DFT-r2SCAN gives an In-for-Ag substitution in Sr₂YAg₂ [P4/mbm] (1-in-12 replacement) a lattice parameter a of 8.121 Å, a length of lattice vector c of 4.827 Å, a ⟨d⟩ from the doped site to its 9 NNs of 3.338 Å and a relative change in volume per atom of 1.219 %.